Calculated properties

r²SCAN+rVV10 on r²SCAN geometries run on an extra Cu atom in fluorosilicate glass (SiOF) with 7% F, charge 0, mean over cells (remark: not checked against measurements; the glass is a bond-switching model) finished: Em (10 Å, from lowest-energy site) = 0.38 eV
scalar-relativistic ωB97M-V run on neutral O atom interacting with a neutral Ru atom in vacuum, lowest electronic state found, head-on collision, by centre-of-mass energy (remark: not checked against measurements) finished: internuclear separation at closest approach for E = 1 eV = 1.302 Å, internuclear separation at closest approach for E = 3 eV = 1.258 Å, internuclear separation at closest approach for E = 10 eV = 1.157 Å, internuclear separation at closest approach for E = 30 eV = 1.012 Å, internuclear separation at closest approach for E = 100 eV = 0.819 Å, internuclear separation at closest approach for E = 300 eV = 0.641 Å
r²SCAN+rVV10//rev-vdW-DF2 run on RhHF₅(a) → RhF₅(a) + H(a) on the Rh(111) facet (remark: the same calculation in rev-vdW-DF2 missed its lab check; the slab's lower magnetic state isn't used) finished: activation energy from the adsorbed reactant = 0.02 eV
PBE0-D3(BJ) run on gas-phase reaction SiPh(OMe)3 → SiPh(OMe)2 + OMe finished: initial-state Si-O bond length for the ligand that is lost = 1.638 Å, Σ(Wiberg-Mayer bond orders) to the leaving ligand = 0.75, relaxed bond stiffness (inverse compliance) of the bond being cleaved = 462 N/m, net charge on the dissociating ligand in the undissociated reactant from Bader analysis = -0.83 e, unrelaxed electronic dissociation energy = 506 kJ/mol
DD-r²SCAN run on diamond cubic Si (Fd-3m), interstitial Y, in its lowest form at each charge finished: (3+/2+) CTL above the VBM = 0.20 eV, pressure coefficient of the (+3/+2) transition level relative to the valence band maximum = -14 meV/GPa, d[EC − ε(+3/+2)]/dP = -3 meV/GPa
r²SCAN+rVV10//rev-vdW-DF2 run on decomposition of chemisorbed or physisorbed CH₃CNCH₃ to surface-bound CH₃NCCH₂ and H on Al/Ni-terminated NiAl(110) (remark: not checked against measurements) finished: reaction energy with each species adsorbed separately = 0.16 eV
rev-vdW-DF2 run on CF₃C(O)O(a) → CF₃CO(a) + O(a) on the Ir(111) facet (remark: this method missed its lab check) finished: activation energy from the adsorbed reactant = 1.22 eV
r2SCAN run on amorphous InGaZnO₄ (a-InGaZnO₄), 13 O atoms (those within 4 Å of the defect) at interstitial H (charge -1; as H on metal; nearest metals In at 1.7 Å, Ga at 1.9 Å, Ga at 2.9 Å, In at 3.4 Å and In at 3.5 Å) (remark: not checked against measurements; a learned potential made the glass; usually not the lowest form at this charge; without the cell's charged background, about 0.2 eV higher per unit of positive charge) finished: average defect-induced change in the initial-state O 1s binding energy of the same atoms = -0.20 eV
RPBE//r²SCAN+rVV10 run on F-covered bixbyite Y₂O₃(111) with 3.1 F atoms per nm², reaction Y(CH3)2* + F* → Y vacancy + YF(CH3)2(g) at a top Y atom (originally bonded to 3 O and 3 F), 1.94 nm² cell (remark: not checked against measurements; a state may be metastable) finished: energy change on desorption of the etch product = 5.20 eV
HSE06 on r²SCAN geometries run on heavily selenium-doped ZnO (P63mc, 6.25% of the oxygen replaced, 2.6×10²¹ dopant atoms/cm³), periodic array of neutral dopants, at the undoped r2SCAN lattice, no spin-orbit coupling (remark: not checked against measurements; the valence band edge is ill-defined) finished: theoretical mean energy of the lowest Se p level in the gap (above the valence band edge) = 0.070 eV, theoretical bottom of the lowest Se p level in the gap (above the valence band edge) = -0.22 eV, theoretical top of the lowest Se p level in the gap (above the valence band edge) = 0.30 eV, filling of the lowest Se p level in the gap = 100 %, share on Se of the lowest Se p level in the gap = 33 %
a collision-limit estimate on ωB97M(2)//PBE0-D3(BJ) run on the gas-phase reaction AlH3(NCMe) → AlH3 + MeCN, NCMe: acetonitrile (remark: not checked against measurements) finished: log10 k∞ (s⁻¹), upper bound, 200 °C = 7.4, log10 k∞ (s⁻¹), upper bound, 300 °C = 9.0, log10 k∞ (s⁻¹), upper bound, 400 °C = 10.1
PBEsol on rescaled r²SCAN geometries (VASP) run on GaSb (F-43m), C on Ga's site at the antiphase boundary on (110), charge +1 (remark: not checked against measurements; the reference site may not be converged) finished: segregation energy at the site closest to the fault plane (negative = bound) = -0.503 eV